Computed values

With transition-state theory on ωB97M-V//r2SCAN+rVV10, we obtain for the reaction C5H7O2* + H2 → Hacac + H* at a full inhibitor layer of acetylacetone (enol) (bound by Hacac + OH* → C5H7O2* + H2O; 3.1 per nm²) on a-Ta2O5 with a surface OH coverage of 4.7 per nm² (1.27 nm² supercell, gas pressure 10 Pa) (remark: r2SCAN+rVV10 missed its lab check on layers' densities and losses; one patch of a glass that a learned potential made; the slab has a lower form) an Arrhenius activation energy Ea with the adsorbed state as initial state, T = 250 °C of 1.30 eV, a log10[k(250 °C)/s⁻¹] for the adsorbed precursor state reacting of -2.3, a log10 of the rate constant of the reverse reaction in s⁻¹ at 250 °C of 12.5, an Arrhenius-form activation energy for release of the gaseous product from the surface at 250 °C of 1.05 eV, a log10 of the rate coefficient for desorption of the gaseous product in s⁻¹ at 250 °C of 9.0 and a log10 γ (γ = reaction probability per collision) at 250 °C of -18.1. With transition-state theory on HSE06-D3(BJ)//r2SCAN+rVV10, we obtain for the reaction Cl* + aniline → NHPh* + HCl on α-cristobalite SiO2(101) with 4.9 Cl per nm² (1.63 nm² cell, gas at 10 Pa) (remark: r2SCAN+rVV10 missed its lab check on sticking probabilities) an Arrhenius activation energy Ea with the adsorbed state as initial state, T = 250 °C of 1.10 eV, a log10[k(250 °C)/s⁻¹] for the adsorbed precursor state reacting of 0.3, a log10 of the rate constant of the reverse reaction in s⁻¹ at 250 °C of 2.0 and a log10 γ (γ = reaction probability per collision) at 250 °C of -12.5. With transition-state theory on ωB97M-V//r2SCAN+rVV10, we obtain for the reaction SiMe3(NMe2) → SiMe3* + NMe2* (SiMe3(NMe2) = (dimethylamino)trimethylsilane) on bare amorphous Al2O3 (1.11 nm² cell, gas at 10 Pa) (remark: r2SCAN+rVV10 missed its lab check on sticking probabilities; one patch of a glass that a learned potential made) an Arrhenius activation energy Ea with the adsorbed state as initial state, T = 250 °C of 0.41 eV, a log10[k(250 °C)/s⁻¹] for the adsorbed precursor state reacting of 8.1, a log10 of the rate constant of the reverse reaction in s⁻¹ at 250 °C of 4.4 and a log10(r_fwd / s⁻¹) per site at 250 °C, reverse reaction neglected of 4.3. With transition-state theory on rev-vdW-DF2//r2SCAN+rVV10, we obtain for the reaction [C4H9S]* + MoCl5 → Cl* + [C4H9S]MoCl4 at a full inhibitor layer of butanethiol (bound by BuSH → C4H9S* + H*; 0.8 per nm²) on bare amorphous HfO2 (1.19 nm² cell, gas at 10 Pa) (remark: not checked against measurements; one patch of a glass that a learned potential made; with estimated vibrations) an Arrhenius activation energy Ea with the adsorbed state as initial state, T = 400 °C of 1.18 eV, a log10[k(400 °C)/s⁻¹] for the adsorbed precursor state reacting of 4.4, a log10 of the rate constant of the reverse reaction in s⁻¹ at 400 °C of 7.6, an Arrhenius-form activation energy for release of the gaseous product from the surface at 400 °C of 0.86 eV, a log10 of the rate coefficient for desorption of the gaseous product in s⁻¹ at 400 °C of 12.2 and a log10 γ (γ = reaction probability per collision) at 400 °C of 0.0. With transition-state theory on r2SCAN+rVV10, we obtain for the reaction [C4H10O3Si]H* + HfCl4 → [C4H10O3Si]HfCl3* + HCl at a full inhibitor layer of butyltrihydroxysilane (bound by Si(nBu)(OH)3 → SiC4H11O3* + ½ H2; 5.4 per nm²), less one molecule per cell, on bare tungsten(110) (1.48 nm² supercell, gas pressure 10 Pa) (remark: not checked against measurements; from a constrained structure, not a true saddle; the reference layer relaxed to a lower form; with estimated vibrations) an Arrhenius activation energy Ea with the adsorbed state as initial state, T = 250 °C of 0.45 eV, a log10 of the first-order pre-exponential factor for reaction of the adsorbed species in s⁻¹ at 250 °C of 11.3, a log10[k(250 °C)/s⁻¹] for the adsorbed precursor state reacting of 6.9 and a log10 γ (γ = reaction probability per collision) at 250 °C of -6.8. With transition-state theory on rev-vdW-DF2//r2SCAN+rVV10, we obtain for the reaction Hf(NMe2)4 → C8H23HfN4* + H* (by C-H scission; Hf(NMe2)4 = tetrakis(dimethylamido)hafnium) at a full inhibitor layer of trichloro(propyl)silane (bound by Si(nPr)Cl3 → SiC3H7Cl2* + Cl*; 2.0 per nm²), less one molecule per cell, on bare copper(111) (1.48 nm² supercell, gas pressure 10 Pa) (remark: not checked against measurements; the inhibitors move aside, over an unknown barrier; with estimated vibrations) an Arrhenius activation energy Ea with the adsorbed state as initial state, T = 250 °C of 0.63 eV, a log10[k(250 °C)/s⁻¹] for the adsorbed precursor state reacting of 3.8, a log10 of the rate constant of the reverse reaction in s⁻¹ at 250 °C of 7.8 and a log10 γ (γ = reaction probability per collision) at 250 °C of -5.7. With transition-state theory on HSE06-D3(BJ)//r2SCAN+rVV10, we obtain for the reaction N-H* + Ru(EtCp)(NC4H4) → N-Ru(EtCp)* + pyrrole (Ru(EtCp)(NC4H4) = (ethylcyclopentadienyl)(pyrrolyl)ruthenium) at a full inhibitor layer of acetylacetone (enol) (bound by Hacac + NH2* → C5H7O2* + NH3; 3.4 per nm²), less one molecule per cell, on a-Si3N4 with an areal density of 4.3 per nm² for NH2 and 4.3 per nm² for NH (1.16 nm² supercell, gas pressure 10 Pa) (remark: not checked against measurements; its edge-sharing tetrahedra may be unusually reactive; one patch of a glass that a learned potential made; the slab has a lower form; with estimated vibrations) an Arrhenius activation energy Ea with the adsorbed state as initial state, T = 250 °C of 2.57 eV, a log10[k(250 °C)/s⁻¹] for the adsorbed precursor state reacting of -12.5, a log10 of the rate constant of the reverse reaction in s⁻¹ at 250 °C of 9.8 and a log10 γ (γ = reaction probability per collision) at 250 °C of -23.7. Calculations on the reaction [CHO2]* + Ru(EtCp)2 → EtCp* + [CHO2]Ru(EtCp)* (Ru(EtCp)2 = bis(ethylcyclopentadienyl)ruthenium) at a full inhibitor layer of HCOOH (bound by HCOOH → CHO2* + ½ H2; 5.6 per nm²) on bare TiN(100) (1.78 nm² cell, gas at 10 Pa) with transition-state theory on r2SCAN+rVV10 (remark: not checked against measurements; from a constrained structure, not a true saddle; with estimated vibrations) yield an Arrhenius activation energy Ea with the adsorbed state as initial state, T = 250 °C of 3.80 eV, a log10 of the first-order pre-exponential factor for reaction of the adsorbed species in s⁻¹ at 250 °C of 13.5, a log10[k(250 °C)/s⁻¹] for the adsorbed precursor state reacting of -23.1 and a log10 γ (γ = reaction probability per collision) at 250 °C of -34.3. Calculations on the reaction O-[C3H9Si]* + HfCl4 → O-HfCl3* + [C3H9Si]Cl at a full inhibitor layer of (dimethylamino)trimethylsilane (bound by SiMe3(NMe2) + H* → SiC3H9* + C2H7N; 2.5 per nm²) on amorphous Si2N2O functionalized with NH2 at 1.7/nm², OH at 3.4/nm² and NH at 3.4/nm² (1.18 nm² supercell, gas pressure 10 Pa) with transition-state theory on rev-vdW-DF2//r2SCAN+rVV10 (remark: not checked against measurements; its edge-sharing tetrahedra may be unusually reactive; one patch of a glass that a learned potential made; the slab has a lower form; with estimated vibrations) yield an Arrhenius activation energy Ea with the adsorbed state as initial state, T = 250 °C of 1.89 eV, a log10[k(250 °C)/s⁻¹] for the adsorbed precursor state reacting of -5.1, a log10 of the rate constant of the reverse reaction in s⁻¹ at 250 °C of 1.3 and a log10 γ (γ = reaction probability per collision) at 250 °C of -21.4. Calculations on the reaction Hf(OtBu)4 → C16H35HfO4* + H* (by C-H scission; Hf(OtBu)4 = tetrakis(tert-butoxo)hafnium) at a full inhibitor layer of ethanol (bound by EtOH → C2H5O* + ½ H2; 5.7 per nm²), less one molecule per cell, on bare ruthenium(0001) (1.57 nm² supercell, gas pressure 10 Pa) with transition-state theory on rev-vdW-DF2//r2SCAN+rVV10 (remark: not checked against measurements; an unconfirmed saddle; the inhibitors move aside, over an unknown barrier; with estimated vibrations) yield an Arrhenius activation energy Ea with the adsorbed state as initial state, T = 250 °C of 1.07 eV, a log10[k(250 °C)/s⁻¹] for the adsorbed precursor state reacting of 1.0, a log10 of the rate constant of the reverse reaction in s⁻¹ at 250 °C of 6.9 and a log10 γ (γ = reaction probability per collision) at 250 °C of -13.7. With transition-state theory on r2SCAN+rVV10, we obtain for the reaction Hf(OtBu)4 → C16H35HfO4* + H* (by C-H scission; Hf(OtBu)4 = tetrakis(tert-butoxo)hafnium) on bare C54 TiSi2(001) surface (1.57 nm² supercell, gas pressure 10 Pa) (remark: this method missed its lab check on sticking probabilities; the slab has a lower form; with estimated vibrations) an Arrhenius activation energy Ea with the adsorbed state as initial state, T = 250 °C of 0.72 eV, a log10 of the first-order pre-exponential factor for reaction of the adsorbed species in s⁻¹ at 250 °C of 12.2, a log10[k(250 °C)/s⁻¹] for the adsorbed precursor state reacting of 5.3, a log10 of the rate constant of the reverse reaction in s⁻¹ at 250 °C of 9.8 and a log10 γ (γ = reaction probability per collision) at 250 °C of 0.0. With transition-state theory on rev-vdW-DF2//r2SCAN+rVV10, we obtain for the reaction [C5H7O2]* + Ru(tmm)(CO)3 → [C5H7O2]Ru(tmm)(CO)2* + CO (Ru(tmm)(CO)3 = tricarbonyl(trimethylenemethane)ruthenium) at a full inhibitor layer of acetylacetone (enol) (bound by Hacac + OH* → C5H7O2* + H2O; 2.8 per nm²) on Cu2O(100) with 5.6 bridging OH per nm² (a model of copper's native oxide) (1.43 nm² cell, gas at 10 Pa) (remark: not checked against measurements; an unconfirmed saddle; with estimated vibrations) an Arrhenius activation energy Ea with the adsorbed state as initial state, T = 250 °C of 2.13 eV, a log10[k(250 °C)/s⁻¹] for the adsorbed precursor state reacting of -8.2, a log10 of the rate constant of the reverse reaction in s⁻¹ at 250 °C of 5.1 and a log10 γ (γ = reaction probability per collision) at 250 °C of -23.4.